Relaxed structures from a DFT study of N substituting for O at the (101) twin boundary in monoclinic HfO2

They can include metastable forms and reference structures, such as a clean host or a free molecule. Learned potentials proposed many of the starting structures, and made any amorphous part.

A periodic cell (Hf80NO159, charge -1), relaxed in r2SCAN:
240
Lattice="5.1817 7.9432 0 -5.1817 7.9432 0 0 0 33.8204" pbc="T T T"
Hf -2.722 7.958 0.136
Hf 2.461 7.959 0.136
O -3.843 5.991 0.181
O 1.339 5.992 0.182
O -1.049 9.133 0.299
O 4.133 9.136 0.299
O -1.608 6.882 1.494
O 3.577 6.885 1.494
O 1.231 3.822 1.564
Hf -0.201 5.442 1.644
O 1.232 11.764 1.56
Hf -0.202 13.384 1.642
Hf 0.183 1.999 1.753
O -1.389 3.698 1.811
Hf 0.183 9.941 1.751
O -1.388 11.642 1.808
O -3.628 8.409 1.902
O 1.557 8.413 1.901
O 1.264 5.877 3.143
O -1.011 8.952 3.122
O 4.168 8.956 3.125
O 1.266 13.807 3.145
Hf -2.379 7.464 3.371
Hf 2.804 7.466 3.371
Hf 2.373 4.031 3.472
Hf 2.372 11.975 3.461
O -1.26 5.655 3.65
O -1.259 13.598 3.648
O 0.953 2.575 3.676
O 0.953 10.521 3.674
O -1.648 3.019 4.797
O -3.875 7.896 4.82
O 1.314 7.92 4.821
O -1.652 10.957 4.79
Hf -0.222 1.579 5.041
Hf -0.237 9.537 5.038
Hf 0.213 6.095 5.148
Hf 0.206 14.022 5.151
O 1.682 4.706 5.344
O -1.345 7.712 5.316
O 3.837 7.705 5.322
O 1.675 12.632 5.35
O 1.272 1.998 6.502
O -0.921 5.045 6.485
O 1.259 9.975 6.515
O -0.919 12.983 6.507
Hf -2.362 3.641 6.727
Hf -2.806 8.131 6.84
Hf 2.366 8.156 6.829
Hf -2.405 11.587 6.77
O -4.293 6.76 7.045
O 0.874 6.798 7.042
O -1.262 9.758 7.019
O 3.929 9.771 6.999
N 1.339 4.096 8.228
O -1.705 7.058 8.18
O 3.484 7.086 8.175
O 1.334 12.033 8.196
Hf -0.161 5.641 8.414
Hf -0.224 13.635 8.411
Hf 0.257 2.299 8.498
Hf 0.22 10.209 8.496
O -1.361 3.852 8.706
O -3.481 8.804 8.738
O 1.71 8.832 8.732
O -1.273 11.803 8.731
O -3.919 6.122 9.902
O 1.261 6.179 9.93
O -0.878 9.117 9.859
O 4.283 9.139 9.879
Hf 2.347 4.318 10.14
Hf -2.355 7.734 10.068
Hf 2.822 7.759 10.089
Hf -2.808 4.31 10.182
O -1.253 5.905 10.399
O 0.917 10.855 10.413
O -1.259 13.878 10.384
O 0.932 2.876 10.457
O -1.68 3.258 11.566
O -3.837 8.168 11.592
O 1.349 8.2 11.603
O -1.68 11.189 11.552
Hf -0.216 1.854 11.763
Hf -0.218 9.809 11.762
Hf 0.228 6.37 11.877
Hf 0.223 14.304 11.872
O 1.63 4.919 12.104
O -1.31 7.979 12.081
O 3.869 7.967 12.097
O 1.645 12.869 12.111
O -0.962 5.376 13.239
O -0.96 13.311 13.232
O 1.255 2.282 13.271
O 1.252 10.243 13.266
Hf -2.379 11.852 13.427
Hf -2.374 3.915 13.451
Hf -2.808 8.419 13.538
Hf 2.373 8.429 13.543
O -1.274 2.076 13.768
O -4.172 6.926 13.788
O 1.015 6.93 13.789
O -1.27 10.014 13.762
O -1.557 7.477 15.009
O 3.623 7.479 15.01
O 1.384 4.245 15.098
O 1.386 12.192 15.104
Hf -0.186 5.944 15.159
Hf -0.19 13.888 15.158
Hf 0.201 2.501 15.267
O -1.234 4.121 15.349
Hf 0.195 10.449 15.266
O -1.237 12.065 15.343
O -3.581 8.997 15.417
O 1.599 9.003 15.417
O -4.138 6.75 16.611
O 1.045 6.753 16.612
O -1.344 9.896 16.727
O 3.838 9.895 16.729
Hf -2.464 7.926 16.773
Hf 2.718 7.929 16.774
Hf -2.464 3.95 17.032
Hf -2.464 11.893 17.027
O -1.339 5.913 17.109
O 3.842 5.913 17.108
O 1.047 2.771 17.224
O 1.045 10.716 17.225
O 1.6 5.027 18.413
O 1.601 12.971 18.415
Hf 0.193 6.47 18.536
O -1.246 8.092 18.48
O 3.935 8.091 18.481
Hf 0.192 14.412 18.536
Hf -0.197 1.972 18.648
Hf -0.198 9.916 18.648
O -3.811 8.217 18.749
O 1.371 8.218 18.749
O -1.565 3.504 18.827
O -1.565 11.448 18.824
O 0.995 2.96 20.047
O 0.994 10.904 20.047
O -1.271 6.046 20.073
O 3.911 6.045 20.072
Hf -2.813 4.444 20.268
Hf 2.369 4.444 20.266
Hf -2.382 7.874 20.358
Hf 2.8 7.874 20.358
O -3.926 6.256 20.575
O 1.256 6.256 20.575
O -0.969 9.334 20.598
O 4.214 9.334 20.598
O -1.32 4.003 21.748
O -3.532 8.896 21.721
O 1.649 8.896 21.721
O -1.321 11.946 21.748
Hf 0.219 2.383 21.935
Hf 0.219 10.326 21.935
Hf -0.219 5.824 22.047
Hf -0.219 13.767 22.047
O 1.335 4.208 22.242
O 1.335 12.151 22.243
O -1.685 7.217 22.274
O 3.496 7.217 22.274
O -1.265 1.947 23.435
O -4.285 6.887 23.412
O 0.897 6.887 23.412
O -1.265 9.89 23.435
Hf -2.815 8.276 23.629
Hf 2.366 8.276 23.629
Hf -2.371 3.768 23.731
Hf -2.371 11.711 23.731
O 1.258 2.155 23.925
O 1.258 10.098 23.925
O -0.893 5.146 23.966
O -0.893 13.089 23.966
O 1.7 4.846 25.083
O -1.334 7.835 25.114
O 3.848 7.835 25.114
O 1.7 12.79 25.083
Hf 0.219 6.226 25.318
Hf 0.219 14.169 25.318
Hf -0.222 1.718 25.411
Hf -0.223 9.661 25.411
O -1.703 3.097 25.647
O -3.852 8.052 25.616
O 1.33 8.052 25.616
O -1.703 11.04 25.647
O 0.889 2.797 26.764
O -1.262 5.789 26.805
O 0.889 10.741 26.764
O -1.262 13.732 26.805
Hf 2.367 4.176 26.999
Hf 2.367 12.119 26.998
Hf -2.37 7.611 27.101
Hf 2.811 7.611 27.101
O 1.262 5.996 27.295
O -0.901 9 27.318
O 4.281 9 27.318
O 1.261 13.94 27.295
O -1.339 3.736 28.488
O -3.5 8.67 28.456
O 1.682 8.67 28.456
O -1.339 11.679 28.488
Hf 0.215 2.119 28.683
Hf 0.215 10.063 28.683
Hf -0.223 5.56 28.795
Hf -0.223 13.503 28.794
O 1.317 3.94 28.983
O -1.653 6.991 29.009
O 3.529 6.991 29.009
O 1.317 11.883 28.982
O -4.218 6.553 30.132
O 0.965 6.552 30.132
O -1.259 9.63 30.155
O 3.922 9.63 30.155
Hf -2.804 8.012 30.371
Hf 2.378 8.012 30.371
Hf -2.373 11.442 30.463
Hf 2.809 11.441 30.462
O -0.999 4.983 30.683
O -3.915 9.841 30.658
O 1.267 9.841 30.657
O -1 12.926 30.683
O 1.56 4.438 31.905
O 1.56 12.382 31.903
O -1.375 7.669 31.981
O 3.807 7.67 31.982
Hf 0.193 5.971 32.082
Hf 0.192 13.914 32.081
Hf -0.196 1.474 32.194
O -3.939 7.795 32.25
O 1.243 7.794 32.249
Hf -0.196 9.417 32.194
O -1.604 2.915 32.316
O -1.604 10.858 32.317
O -1.05 5.171 33.506
O -1.052 13.116 33.505
O -3.846 9.972 33.623
O 1.335 9.972 33.62
Hf 2.459 3.993 33.701
Hf 2.46 11.936 33.698

A periodic cell (Hf80NO159, charge -1), relaxed in r2SCAN:
240
Lattice="5.1817 7.9432 0 -5.1817 7.9432 0 0 0 33.8204" pbc="T T T"
Hf -2.72 7.959 0.136
Hf 2.462 7.962 0.137
O -3.84 5.992 0.181
O 1.342 5.991 0.182
O -1.048 9.135 0.298
O 4.135 9.138 0.299
O -1.601 6.884 1.493
O 3.579 6.891 1.493
O 1.234 3.823 1.567
Hf -0.198 5.439 1.644
O 1.232 11.766 1.561
Hf -0.204 13.386 1.643
Hf 0.188 2 1.752
O -1.388 3.696 1.806
Hf 0.183 9.944 1.751
O -1.386 11.643 1.812
O -3.626 8.408 1.9
O 1.554 8.41 1.901
O 1.268 5.874 3.148
O -1.017 8.958 3.121
O 4.169 8.961 3.122
O 1.271 13.811 3.142
Hf -2.375 7.459 3.367
Hf 2.805 7.469 3.372
Hf 2.377 4.035 3.483
Hf 2.372 11.973 3.459
O -1.254 5.645 3.643
O -1.257 13.606 3.639
O 0.958 2.576 3.678
O 0.96 10.512 3.671
O -1.647 3.019 4.799
O -3.871 7.921 4.812
O 1.308 7.908 4.829
O -1.632 10.969 4.806
Hf -0.225 1.584 5.038
Hf -0.231 9.517 5.033
Hf 0.216 6.079 5.148
Hf 0.214 14.034 5.147
O -1.351 7.688 5.307
O 3.834 7.719 5.318
O 1.678 12.63 5.344
O 1.678 4.699 5.358
O 1.257 2.01 6.525
O -0.92 5.033 6.497
O 1.251 9.983 6.511
O -0.935 13.012 6.453
Hf 2.805 11.578 6.728
Hf -2.824 8.129 6.821
Hf 2.353 8.154 6.842
Hf -2.349 11.57 6.77
O -4.285 6.749 7.031
O -1.263 9.709 6.979
O 3.916 9.766 7.008
O 0.875 6.771 7.051
O 1.271 4.085 8.179
O -1.713 7.056 8.177
O 3.479 7.084 8.172
O 1.359 12.036 8.203
Hf -0.223 5.679 8.414
Hf -0.259 13.589 8.412
Hf 0.222 2.253 8.499
Hf 0.159 10.247 8.496
O -1.336 3.855 8.714
O -3.487 8.802 8.734
O 1.703 8.831 8.73
N -1.341 11.792 8.682
O -3.931 6.117 9.911
O 1.26 6.13 9.891
O -0.876 9.089 9.867
O 4.291 9.128 9.864
Hf 2.403 4.301 10.14
Hf -2.369 7.732 10.08
Hf 2.803 7.757 10.07
Hf 2.36 12.247 10.182
O 0.917 2.905 10.402
O -1.261 5.913 10.395
O 0.919 10.843 10.425
O -1.274 13.89 10.408
O -1.677 3.256 11.559
O -3.839 8.183 11.588
O 1.343 8.176 11.594
O -1.684 11.181 11.565
Hf -0.208 1.866 11.758
Hf -0.215 9.793 11.762
Hf 0.234 6.351 11.871
Hf 0.22 14.309 11.868
O 1.649 4.931 12.12
O -1.317 7.968 12.089
O 3.873 7.991 12.09
O 1.645 12.869 12.113
O -0.955 5.367 13.235
O -0.955 13.313 13.233
O 1.257 2.289 13.261
O 1.257 10.232 13.26
Hf -2.374 3.913 13.449
Hf -2.376 11.856 13.438
Hf -2.806 8.422 13.539
Hf 2.377 8.424 13.539
O -1.268 2.081 13.765
O -4.171 6.932 13.785
O 1.009 6.935 13.788
O -1.266 10.01 13.767
O -1.56 7.475 15.009
O 3.625 7.479 15.007
O 1.385 4.246 15.101
O 1.386 12.19 15.099
Hf -0.185 5.947 15.159
Hf -0.186 13.889 15.156
Hf 0.2 2.504 15.268
O -1.234 4.124 15.349
Hf 0.198 10.445 15.266
O -1.233 12.065 15.345
O -3.579 9.003 15.415
O 1.605 9.005 15.415
O -4.135 6.752 16.61
O 1.046 6.755 16.611
O -1.341 9.896 16.727
O 3.841 9.896 16.728
Hf -2.463 7.929 16.774
Hf 2.72 7.929 16.773
Hf -2.463 3.952 17.032
Hf -2.462 11.895 17.029
O -1.338 5.915 17.11
O 3.843 5.916 17.107
O 1.049 2.772 17.225
O 1.048 10.717 17.224
O 1.601 5.029 18.413
O 1.601 12.973 18.414
Hf 0.194 6.471 18.536
O -1.245 8.093 18.481
O 3.936 8.093 18.48
Hf 0.193 14.414 18.536
Hf -0.195 1.973 18.649
Hf -0.195 9.917 18.648
O -3.81 8.218 18.748
O 1.372 8.219 18.749
O -1.563 3.506 18.826
O -1.563 11.45 18.825
O 0.997 2.961 20.047
O 0.997 10.905 20.047
O -1.27 6.047 20.073
O 3.912 6.047 20.072
Hf -2.812 4.446 20.268
Hf 2.37 4.446 20.267
Hf -2.381 7.875 20.359
Hf 2.801 7.876 20.359
O -3.925 6.258 20.575
O 1.257 6.257 20.575
O -0.967 9.336 20.598
O 4.215 9.335 20.598
O -1.319 4.004 21.748
O -3.532 8.897 21.721
O 1.65 8.897 21.721
O -1.319 11.948 21.747
Hf 0.22 2.384 21.936
Hf 0.22 10.327 21.935
Hf -0.218 5.825 22.047
Hf -0.218 13.768 22.047
O 1.336 4.209 22.242
O 1.336 12.152 22.242
O -1.684 7.218 22.274
O 3.497 7.218 22.274
O -1.264 1.948 23.435
O -4.284 6.887 23.412
O 0.898 6.887 23.412
O -1.264 9.891 23.435
Hf -2.814 8.277 23.63
Hf 2.368 8.277 23.63
Hf -2.37 3.769 23.732
Hf -2.37 11.712 23.732
O 1.259 2.156 23.925
O 1.259 10.099 23.925
O -0.892 5.147 23.966
O -0.892 13.09 23.966
O 1.7 4.847 25.083
O -1.333 7.836 25.114
O 3.849 7.836 25.114
O 1.7 12.79 25.083
Hf 0.22 6.226 25.319
Hf 0.22 14.17 25.319
Hf -0.221 1.719 25.412
Hf -0.221 9.662 25.412
O -1.702 3.098 25.647
O -3.851 8.053 25.616
O 1.331 8.053 25.616
O -1.702 11.041 25.647
O 0.89 2.798 26.764
O -1.261 5.79 26.805
O 0.89 10.741 26.764
O -1.261 13.733 26.805
Hf 2.368 4.176 27
Hf 2.368 12.12 26.999
Hf -2.369 7.611 27.101
Hf 2.812 7.612 27.101
O 1.263 5.997 27.296
O -0.9 9.001 27.319
O 4.282 9.001 27.319
O 1.262 13.94 27.296
O -1.338 3.737 28.488
O -3.499 8.67 28.456
O 1.683 8.67 28.456
O -1.338 11.68 28.488
Hf 0.216 2.12 28.683
Hf 0.216 10.063 28.683
Hf -0.221 5.561 28.796
Hf -0.222 13.504 28.796
O 1.318 3.941 28.983
O -1.652 6.991 29.01
O 3.53 6.992 29.01
O 1.318 11.884 28.982
O -4.216 6.553 30.133
O 0.966 6.553 30.133
O -1.258 9.631 30.156
O 3.924 9.631 30.155
Hf -2.802 8.013 30.372
Hf 2.38 8.013 30.372
Hf -2.372 11.443 30.464
Hf 2.81 11.443 30.462
O -0.997 4.983 30.683
O -3.913 9.842 30.658
O 1.268 9.841 30.658
O -0.998 12.927 30.683
O 1.562 4.439 31.906
O 1.562 12.383 31.903
O -1.374 7.669 31.981
O 3.808 7.67 31.982
Hf 0.195 5.971 32.083
Hf 0.194 13.916 32.082
Hf -0.195 1.475 32.195
O -3.938 7.796 32.25
Hf -0.196 9.418 32.194
O -1.604 2.916 32.315
O 1.244 7.795 32.25
O -1.602 10.86 32.318
O -1.048 5.171 33.506
O -1.049 13.117 33.507
O -3.844 9.974 33.622
O 1.336 9.974 33.621
Hf 2.461 3.994 33.703
Hf 2.461 11.938 33.699

A periodic cell (Hf80NO159, charge -1), relaxed in r2SCAN:
240
Lattice="5.1817 7.9432 0 -5.1817 7.9432 0 0 0 33.8204" pbc="T T T"
Hf -2.72 7.959 0.138
Hf 2.456 7.962 0.141
O -3.84 5.99 0.182
O 1.339 5.991 0.181
O -1.049 9.137 0.304
O 4.134 9.131 0.296
O -1.6 6.886 1.493
O 3.574 6.888 1.494
O 1.225 3.82 1.559
Hf -0.204 5.435 1.641
O 1.225 11.766 1.564
Hf -0.202 13.39 1.646
Hf 0.186 1.994 1.75
O -1.396 3.688 1.802
Hf 0.177 9.943 1.774
O -1.392 11.651 1.799
O -3.635 8.397 1.897
O 1.55 8.411 1.905
O 1.268 5.879 3.137
O -1.035 8.965 3.133
O 4.164 8.96 3.123
O 1.271 13.807 3.153
Hf -2.371 7.453 3.369
Hf 2.805 7.467 3.372
Hf 2.371 4.036 3.463
Hf 2.368 11.964 3.463
O -1.248 5.632 3.635
O -1.253 13.614 3.648
O 0.962 2.565 3.669
O 0.962 10.517 3.684
O -1.638 3.02 4.805
O -3.86 7.923 4.823
O 1.315 7.896 4.838
O -1.615 11.006 4.759
Hf -0.22 1.581 5.037
Hf 0.22 6.069 5.136
Hf -0.248 9.516 5.077
Hf 0.225 14.038 5.158
O 1.67 4.673 5.337
O -1.341 7.651 5.294
O 3.843 7.71 5.323
O 1.692 12.64 5.357
O 1.23 2.034 6.523
O -0.893 5.013 6.504
O 1.318 9.97 6.498
O -0.904 12.986 6.5
Hf -2.333 11.537 6.722
Hf 2.811 11.569 6.726
Hf 2.362 8.143 6.82
Hf -2.757 8.195 6.818
O -4.296 6.778 7.048
N -1.256 9.743 6.988
O 3.922 9.751 7.022
O 0.894 6.749 7.051
O 1.34 4.068 8.217
O -1.716 7.039 8.185
O 3.48 7.077 8.181
O 1.33 12.026 8.197
Hf -0.222 5.679 8.402
Hf -0.212 13.647 8.392
Hf 0.227 2.252 8.493
Hf 0.184 10.192 8.45
O -1.335 3.855 8.714
O 1.68 8.804 8.728
O -1.322 11.832 8.726
O -3.501 8.801 8.752
O -3.926 6.12 9.908
O 1.256 6.127 9.901
O -0.89 9.11 9.87
O 4.283 9.128 9.865
Hf -2.368 7.736 10.077
Hf 2.805 7.751 10.073
Hf 2.371 4.313 10.175
Hf 2.356 12.242 10.179
O 0.906 2.914 10.419
O -1.262 5.911 10.4
O 0.9 10.863 10.424
O -1.269 13.878 10.399
O -1.688 3.249 11.559
O -3.844 8.182 11.589
O 1.338 8.181 11.59
O -1.689 11.193 11.556
Hf -0.218 1.86 11.762
Hf -0.215 9.804 11.751
Hf 0.22 6.361 11.871
Hf 0.218 14.306 11.871
O 1.646 4.928 12.108
O -1.318 7.97 12.089
O 3.865 7.982 12.088
O 1.647 12.873 12.112
O -0.956 5.365 13.234
O -0.96 13.311 13.232
O 1.253 2.291 13.259
O 1.254 10.233 13.26
Hf -2.378 3.912 13.448
Hf -2.378 11.854 13.446
Hf -2.81 8.423 13.537
Hf 2.37 8.424 13.539
O -1.27 2.077 13.762
O -4.175 6.932 13.784
O 1.008 6.931 13.785
O -1.271 10.019 13.759
O -1.56 7.477 15.005
O 3.622 7.479 15.006
O 1.383 4.246 15.096
O 1.383 12.191 15.096
Hf -0.188 5.946 15.159
Hf -0.189 13.89 15.159
Hf 0.197 2.503 15.268
O -1.237 4.123 15.347
Hf 0.196 10.446 15.265
O -1.237 12.066 15.345
O -3.581 9.003 15.413
O 1.6 9.003 15.414
O -4.137 6.752 16.608
O 1.046 6.752 16.608
O -1.343 9.895 16.724
O 3.839 9.895 16.726
Hf -2.464 7.929 16.773
Hf 2.718 7.929 16.774
Hf -2.464 3.952 17.033
Hf -2.464 11.896 17.032
O -1.34 5.917 17.107
O 3.842 5.917 17.106
O 1.046 2.774 17.222
O 1.045 10.718 17.221
O 1.6 5.03 18.413
O 1.601 12.973 18.413
Hf 0.193 6.472 18.537
O -1.246 8.094 18.479
O 3.936 8.094 18.479
Hf 0.193 14.415 18.538
Hf -0.195 1.974 18.65
Hf -0.195 9.917 18.649
O -3.81 8.219 18.745
O 1.372 8.219 18.745
O -1.564 3.506 18.824
O -1.564 11.449 18.823
O 0.997 2.962 20.045
O 0.997 10.905 20.045
O -1.27 6.047 20.07
O 3.912 6.047 20.07
Hf -2.812 4.447 20.269
Hf 2.369 4.447 20.269
Hf -2.381 7.877 20.36
Hf 2.801 7.877 20.36
O -3.926 6.259 20.573
O 1.256 6.258 20.573
O -0.966 9.336 20.596
O 4.215 9.336 20.596
O -1.32 4.005 21.746
O -3.532 8.898 21.719
O 1.65 8.898 21.719
O -1.32 11.948 21.746
Hf 0.22 2.385 21.937
Hf 0.22 10.328 21.937
Hf -0.218 5.826 22.049
Hf -0.218 13.769 22.049
O 1.336 4.209 22.24
O 1.336 12.152 22.24
O -1.685 7.218 22.272
O 3.496 7.218 22.272
O -1.264 1.949 23.433
O -4.283 6.888 23.41
O 0.898 6.888 23.41
O -1.264 9.892 23.433
Hf -2.814 8.278 23.631
Hf 2.367 8.278 23.631
Hf -2.37 3.77 23.733
Hf -2.37 11.713 23.733
O 1.259 2.156 23.923
O 1.259 10.099 23.923
O -0.891 5.148 23.965
O -0.891 13.091 23.965
O 1.7 4.848 25.082
O -1.333 7.836 25.113
O 3.849 7.836 25.113
O 1.7 12.791 25.082
Hf 0.22 6.228 25.32
Hf 0.22 14.171 25.32
Hf -0.221 1.72 25.414
Hf -0.221 9.663 25.414
O -1.703 3.098 25.646
O -3.851 8.053 25.614
O 1.331 8.053 25.614
O -1.703 11.041 25.646
O 0.891 2.799 26.763
O -1.261 5.79 26.804
O 0.891 10.742 26.763
O -1.261 13.733 26.804
Hf 2.368 4.178 27.001
Hf 2.368 12.121 27.001
Hf -2.369 7.613 27.103
Hf 2.812 7.613 27.103
O 1.262 5.998 27.294
O -0.898 9.001 27.318
O 4.284 9.001 27.317
O 1.262 13.941 27.294
O -1.338 3.737 28.486
O -3.499 8.672 28.455
O 1.682 8.672 28.455
O -1.338 11.68 28.486
Hf 0.216 2.121 28.685
Hf 0.215 10.064 28.686
Hf -0.222 5.562 28.797
Hf -0.221 13.506 28.797
O 1.318 3.941 28.981
O -1.653 6.992 29.009
O 3.528 6.991 29.008
O 1.318 11.884 28.981
O -4.215 6.555 30.131
O 0.965 6.554 30.132
O -1.259 9.632 30.155
O 3.923 9.632 30.153
Hf -2.801 8.015 30.374
Hf 2.379 8.014 30.374
Hf -2.372 11.444 30.465
Hf 2.809 11.443 30.465
O -0.997 4.983 30.682
O -3.914 9.842 30.657
O 1.267 9.842 30.658
O -0.996 12.926 30.681
O 1.562 4.44 31.903
O 1.561 12.382 31.904
O -1.372 7.672 31.982
O 3.809 7.67 31.976
Hf 0.194 5.972 32.084
Hf 0.194 13.916 32.084
Hf -0.196 1.474 32.196
O -3.937 7.795 32.25
Hf -0.194 9.42 32.203
O -1.605 2.915 32.316
O 1.244 7.796 32.25
O -1.602 10.862 32.317
O -1.052 5.171 33.504
O -1.051 13.123 33.504
O -3.844 9.972 33.621
O 1.336 9.973 33.625
Hf 2.463 3.996 33.703
Hf 2.457 11.933 33.704

A periodic cell (Hf80NO159, charge -1), relaxed in r2SCAN:
240
Lattice="5.1817 7.9432 0 -5.1817 7.9432 0 0 0 33.8204" pbc="T T T"
Hf -2.72 7.959 0.135
Hf 2.462 7.959 0.136
O -3.841 5.992 0.184
O 1.34 5.992 0.185
O -1.048 9.136 0.301
O 4.134 9.135 0.301
O -1.602 6.885 1.495
O 3.578 6.885 1.496
O 1.234 3.821 1.564
Hf -0.199 5.442 1.644
O 1.235 11.764 1.562
Hf -0.2 13.385 1.642
Hf 0.186 1.997 1.751
O -1.385 3.697 1.814
Hf 0.186 9.941 1.75
O -1.386 11.641 1.814
O -3.625 8.409 1.904
O 1.557 8.41 1.904
O -1.011 8.957 3.125
O 4.173 8.955 3.125
O 1.268 13.811 3.147
O 1.269 5.868 3.15
Hf -2.373 7.464 3.37
Hf 2.807 7.465 3.372
Hf 2.375 4.034 3.464
Hf 2.376 11.976 3.462
O -1.257 5.655 3.649
O 0.957 2.577 3.677
O 0.954 10.523 3.676
O -1.256 13.597 3.65
O -1.65 3.014 4.798
O -3.868 7.906 4.822
O 1.315 7.917 4.821
O -1.649 10.96 4.801
Hf -0.221 1.582 5.038
Hf -0.222 9.527 5.038
Hf 0.215 14.028 5.148
Hf 0.213 6.084 5.159
O -1.34 7.707 5.319
O 3.842 7.706 5.32
O 1.687 4.695 5.353
O 1.686 12.639 5.351
O 1.267 2.01 6.51
O -0.903 5.024 6.486
O 1.259 9.977 6.51
O -0.909 12.974 6.491
Hf -2.358 3.646 6.731
Hf -2.374 11.575 6.734
Hf -2.808 8.137 6.837
Hf 2.366 8.152 6.833
O -4.285 6.76 7.044
O 0.887 6.778 7.04
O -1.259 9.761 7.009
O 3.923 9.768 7.002
O 1.319 4.055 8.184
O -1.683 7.084 8.181
O 3.499 7.087 8.158
O 1.332 12.033 8.196
Hf -0.23 13.636 8.416
Hf 0.21 2.241 8.518
Hf -0.187 5.696 8.459
Hf 0.219 10.209 8.508
O -1.332 3.862 8.712
O -3.483 8.81 8.729
O 1.714 8.848 8.725
O -1.342 11.819 8.693
O -3.924 6.137 9.888
N 1.253 6.144 9.922
O -0.896 9.139 9.858
O 4.293 9.11 9.862
Hf -2.365 7.745 10.09
Hf 2.754 7.693 10.092
Hf -2.813 4.319 10.184
Hf 2.331 4.35 10.188
O 0.901 2.902 10.41
O -1.321 5.918 10.412
O 0.89 10.875 10.406
O -1.232 13.854 10.387
O -1.695 3.248 11.553
O -3.845 8.177 11.587
O 1.339 8.237 11.616
O -1.672 11.215 11.573
Hf -0.228 1.85 11.752
Hf 0.246 6.372 11.833
Hf -0.222 9.818 11.773
Hf 0.218 14.307 11.873
O -1.318 7.992 12.071
O 3.857 7.964 12.087
O 1.636 12.868 12.105
O 1.613 4.882 12.151
O -0.964 5.37 13.226
O -0.964 13.323 13.241
O 1.25 2.274 13.261
O 1.245 10.256 13.274
Hf -2.37 3.923 13.447
Hf -2.374 11.851 13.447
Hf -2.807 8.421 13.538
Hf 2.369 8.435 13.541
O -1.274 2.081 13.757
O -4.167 6.927 13.786
O 1.032 6.922 13.777
O -1.271 10.009 13.772
O -1.553 7.476 15.005
O 3.633 7.49 15.012
O 1.39 4.236 15.111
Hf -0.179 5.945 15.136
O 1.394 12.199 15.108
Hf -0.188 13.894 15.159
Hf 0.199 2.498 15.264
O -1.227 4.121 15.345
Hf 0.201 10.453 15.269
O -3.576 8.999 15.415
O 1.597 9.002 15.417
O -1.227 12.067 15.351
O -4.137 6.757 16.613
O 1.046 6.75 16.606
O -1.342 9.896 16.729
O 3.838 9.898 16.727
Hf -2.459 7.926 16.769
Hf 2.717 7.928 16.772
Hf -2.46 3.954 17.027
Hf -2.465 11.892 17.027
O -1.339 5.915 17.105
O 3.842 5.916 17.11
O 1.049 2.764 17.226
O 1.049 10.717 17.226
O 1.6 5.026 18.413
O 1.602 12.973 18.414
Hf 0.191 6.468 18.527
O -1.247 8.091 18.48
O 3.934 8.093 18.481
Hf 0.193 14.414 18.535
Hf -0.197 1.972 18.647
Hf -0.197 9.916 18.646
O 1.369 8.216 18.748
O -1.563 3.506 18.826
O -3.812 8.217 18.754
O -1.565 11.447 18.827
O 0.993 2.961 20.049
O 0.995 10.904 20.048
O -1.27 6.046 20.072
O 3.912 6.046 20.073
Hf -2.812 4.444 20.265
Hf 2.369 4.444 20.265
Hf -2.382 7.873 20.356
Hf 2.799 7.873 20.356
O -3.925 6.256 20.577
O 1.257 6.255 20.575
O -0.968 9.333 20.598
O 4.213 9.333 20.599
O -1.32 4.003 21.749
O -3.531 8.896 21.722
O 1.65 8.896 21.721
O -1.321 11.946 21.749
Hf 0.219 2.382 21.933
Hf 0.219 10.326 21.933
Hf -0.218 5.823 22.044
Hf -0.219 13.766 22.045
O 1.335 4.207 22.244
O 1.335 12.15 22.244
O -1.685 7.216 22.275
O 3.496 7.216 22.275
O -1.265 1.947 23.436
O -4.286 6.887 23.413
O 0.896 6.887 23.412
O -1.265 9.89 23.436
Hf -2.815 8.275 23.627
Hf 2.367 8.275 23.627
Hf -2.371 3.767 23.729
Hf -2.371 11.71 23.729
O 1.258 2.154 23.927
O 1.258 10.097 23.926
O -0.893 5.146 23.967
O -0.893 13.089 23.968
O 1.701 4.846 25.085
O -1.333 7.834 25.116
O 3.848 7.834 25.116
O 1.701 12.79 25.084
Hf 0.219 6.225 25.316
Hf 0.219 14.168 25.317
Hf -0.222 1.717 25.41
Hf -0.222 9.66 25.41
O -1.702 3.097 25.648
O -3.852 8.051 25.618
O 1.33 8.051 25.618
O -1.702 11.04 25.648
O 0.889 2.797 26.765
O -1.261 5.788 26.807
O 0.889 10.74 26.765
O -1.261 13.731 26.807
Hf 2.368 4.175 26.997
Hf 2.368 12.118 26.997
Hf -2.37 7.61 27.099
Hf 2.811 7.61 27.099
O 1.262 5.996 27.297
O -0.901 8.999 27.32
O 4.281 8.999 27.32
O 1.262 13.939 27.297
O -1.339 3.735 28.49
O -3.499 8.669 28.458
O 1.683 8.669 28.458
O -1.339 11.678 28.49
Hf 0.215 2.118 28.681
Hf 0.215 10.062 28.681
Hf -0.222 5.559 28.794
Hf -0.222 13.502 28.793
O 1.317 3.939 28.984
O -1.652 6.99 29.011
O 3.529 6.99 29.011
O 1.317 11.883 28.984
O -4.218 6.552 30.134
O 0.964 6.552 30.134
O -1.258 9.629 30.157
O 3.923 9.629 30.157
Hf -2.803 8.011 30.37
Hf 2.378 8.011 30.37
Hf -2.372 11.441 30.461
Hf 2.81 11.441 30.461
O -1 4.983 30.685
O -3.914 9.84 30.66
O 1.268 9.84 30.66
O -1 12.926 30.685
O 1.561 4.438 31.907
O 1.561 12.382 31.906
O -1.375 7.669 31.985
O 3.807 7.669 31.985
Hf 0.193 5.97 32.081
Hf 0.193 13.914 32.081
Hf -0.196 1.473 32.193
Hf -0.196 9.416 32.193
O -1.603 2.914 32.317
O -3.939 7.794 32.251
O 1.243 7.794 32.252
O -1.603 10.858 32.318
O -1.048 5.17 33.509
O -1.049 13.113 33.508
O -3.845 9.971 33.624
O 1.337 9.97 33.624
Hf 2.461 3.992 33.698
Hf 2.462 11.935 33.697
